First-principles data

## monoclinic ZrO2 (space group P21/c), Cl on O's site next to Mg on Zr's site, charge -2, spin 1/2, on the O site with 3 Zr at a mean 2.09 Å, about C1 symmetry, nucleus: Cl with 1 Mg at 2.35 Å and 2 Zr at 2.48 to 2.53 Å, part of the defect, 2.48 Å from the atom with the most spin
HSE06 results
³⁵Cl NQCC: 9.87 MHz
quadrupolar asymmetry parameter η_Q: 0.52
spin density integrated over the atom's Voronoi cell: 0.011 electrons
integrated p spin density inside the atomic PAW sphere: -0.001 electrons
N_d↑ − N_d↓ in the atom's PAW sphere: 0.002 electrons

## 4H-SiC, boron-chlorine pair (B_C–Cl_C), 4H polytype, charge +1, spin 1/2, on the hexagonal site of C and the quasi-cubic site of C, about Cs symmetry, nucleus: Cl with 4 Si at 2.24 to 2.49 Å, part of the defect, 2.49 Å from the atom with the most spin
r2SCAN on HSE06 geometries results
³⁵Cl NQCC: 11.6 MHz
spin density integrated over the atom's Voronoi cell: 0.015 electrons